compound; symmetry; system; theory; remark; mean transverse strain ε_trans [%]
TiNbNi2Zn2; P-3m1; -1% uniaxial strain along [1-100]; r²SCAN; -; 0.280
Ni₂HfSi₂; #139; -2% strain applied along the [001] axis; r²SCAN; -; 0.823
TaW2B6; R-3m; -1.5% uniaxial strain along [11-20]; r²SCAN; -; 0.417
layered hexagonal MoMgN₂; -; +1% strain applied along the [0001] axis; r²SCAN; -; -0.116
sudovikovite (platinum diselenide); -; +1% strain applied along the [11-20] axis; r²SCAN+D3(BJ); -; -0.592
FeCo4Mn; P6/mmm; -2.4% uniaxial strain along [0001]; PBEsol; doubtful; 0.266
YCa₂S₃; #164; +3% strain applied along the [0001] axis; r²SCAN; -; -0.767
YAl3O6; R3; +0.75% uniaxial strain along [0001]; r²SCAN; -; -0.129
Zn₂SSe; #156; +1.5% strain applied along the [0001] axis; r²SCAN; -; -0.337
TeSeO₆; #148; -1.2% strain applied along the [0001] axis; r²SCAN; -; 0.481
rutile GeO2; P42/mnm; -1% uniaxial strain along [110]; r²SCAN; -; 0.115
AlB₃N₄; #115; -1.5% strain applied along the [110] axis; r²SCAN; -; 0.372
RbNaS; P4/nmm; -1% uniaxial strain along [001]; PBEsol; -; 0.356
Ga3NP2; I-4m2; -2% uniaxial strain along [001]; r²SCAN; -; 0.636
Co₂CsP₂; #139; +1.6% strain applied along the [001] axis; r²SCAN; -; -0.241
HgK₂SiSe₄; #121; -1.2% strain applied along the [001] axis; r²SCAN; -; 0.218
AlGa₃N₄; #121; -4.5% strain applied along the [001] axis; r²SCAN; -; 1.665
chalcopyrite CuGaS2; I-42d; -3% uniaxial strain along [110]; HSE06; -; 0.853
Al₄In₃P₇; #160; +1.2% strain applied along the [1-100] axis; PBEsol; -; -0.322
Ga₂PSb; #160; -2.4% strain applied along the [0001] axis; r²SCAN; -; 0.489
CuAlTe₂ (copper aluminum telluride); #160; +4.5% strain applied along the [1-100] axis; r²SCAN; -; -1.289
GeSi11C2; R3m; -0.8% uniaxial strain along [0001]; r²SCAN; -; 0.172
BaPtBiO6; P312; -0.5% uniaxial strain along [11-20]; r²SCAN; -; 0.203
AuIrHf₄; #123; +1% strain applied along the [001] axis; r²SCAN; -; -0.366
Ca₂SrBaP₂O; #107; +0.5% strain applied along the [001] axis; HSE06; -; -0.088
omega-niobium metal; #191; +1.5% strain applied along the [1-100] axis; r²SCAN; -; -0.452
AlGa₃AsSb₃; #156; -3% strain applied along the [11-20] axis; r²SCAN; -; 0.649
AlGa₂N₃; #119; +0.8% strain applied along the [110] axis; r²SCAN; -; -0.279
SnSiGe₂; #156; +1.5% strain applied along the [1-100] axis; r²SCAN; -; -0.325
Al₄Co₅Ge; #123; +0.5% strain applied along the [001] axis; r²SCAN; -; -0.158
Ga₄NP₂Sb; #156; +1% strain applied along the [1-100] axis; r²SCAN; -; -0.332
Mn₃LiS₄F₂; #164; -2% strain applied along the [11-20] axis; r²SCAN+rVV10; -; 0.711